Simulation summary

r2SCAN+rVV10 gives a surface O atom (bonded to Y, and to Mo of the adsorbate; 1.0 Å above the adsorbate-free surface's top heavy atom) beside the adsorbed product of the step O-H* + MoO2Cl2 → O-MoO2Cl* + HCl on hydroxyl-terminated bixbyite Y2O3(111) with 3.1 bridging OH groups per square nanometer (adsorbate coverage of 0.52 per nm²) (remark: the product may have lower forms) a bond length O-Y of 2.40 Å and a bond length O-Mo (to the adsorbate) of 1.74 Å.